Hf2TiMnAl3 (space group P6mm, #183), uniaxial strain ε = +1% along [11-20] by MACE-MPA-0 (machine-learned potential) (remark: without LO-TO splitting) => highest phonon wavenumber at q = 0 (without LO–TO splitting) 377 cm-1
ZrZn2Ga (space group Fm-3m, #225) by DFT (PBEsol) (remark: without LO-TO splitting) => highest phonon wavenumber at q = 0 (without LO–TO splitting) 192 cm-1